Calculated properties

Sr-Ni-Pd compound Sr5Ni2Pd11 (R-3m, no. 166), (01-15) face; r²SCAN; surface energy: 1.19 J/m²
Sn3Ge5 (Ama2); r²SCAN; mean atomic volume: 27.2 A^3/atom
bismuth gallium chloride (BiGaCl6) (Cm, no. 8), (11-2) face; r²SCAN+rVV10; surface energy: 0.19 J/m²
perovskite CaIrO3; r²SCAN; density ρ: 8.15 g/cm3; decomposition energy ΔE_d (compound minus competing phases): 39 meV atom⁻¹; cohesive energy (E_coh): 5.41 eV per atom; density of states at the Fermi level: 0.32 per eV per atom
RuTeS (Pnma); r²SCAN+rVV10; net magnetization: 0.00 μB per atom
scandium titanium iron silicide (ScTiFe3Si) (P63mc, no. 186), (11-20) face; r²SCAN; work function φ: 3.91 eV
Cs8CrO5(N3)3F(110) (P1, no. 1), NM calculation; r²SCAN+rVV10 (remark: perhaps lowered by a distortion); surface energy: 0.28 J/m²
ordered Co3Ge0.5Si0.5 (P4/mmm, no. 123); r²SCAN; maximum local magnetic moment: 1.98 μB; saturation magnetisation μ_0M_s: 1.18 T; abs((N_↑ − N_↓)/(N_↑ + N_↓)) at E_F: 29 %; energetic preference for ferromagnetism over the lowest-lying alternative ordering: 130 meV per magnetic atom
copper tin oxide (CuSn2O3) (P21/c, no. 14); r²SCAN+rVV10; mean atomic volume: 14.1 A^3/atom
cobalt gold selenide (Co2Au2Se5) (C2/m, no. 12); r²SCAN+rVV10; density ρ: 8.93 g/cm3; decomposition energy ΔE_d (compound minus competing phases): 32 meV atom⁻¹; cohesive energy (E_coh): 3.69 eV per atom; density of states at the Fermi level: 0.21 per eV per atom
YRuBO5 (P-1); r²SCAN; ΔE_f: -2.44 eV per atom
Zr2CI2(0001) (R-3m, no. 166); r²SCAN+rVV10; surface energy: 0.16 J/m²